Simulation summary

## YCoH$_{6}$ (R-3m)
HSE06 hybrid DFT results
heat of formation: -0.42 eV/atom